Task: estimate the PW91 result for AsGa3P2 (P3m1) (shear strain of +1.8% between the [1-100] and [0001] directions) (remark: doubtful).
Answer: electron effective mass 0.18 m₀

Q: What does PBE give for the zinc cadmium tungsten oxide ZnCdW2O8 (P2) (uniaxial strain ∥ [100]: +1.6%)?
A: The electron effective mass is 1.61 m₀.

Q: What does GLLB-SC give for Ge2SSe (P21/m) (+4.5% shear strain between [100] and [010])?
A: The electron effective mass is 0.26 m₀.

Task: estimate the PBEsol result for chalcopyrite beryllium silicon nitride (uniaxial strain ∥ [001]: -1.6%).
Answer: electron effective mass 0.35 m₀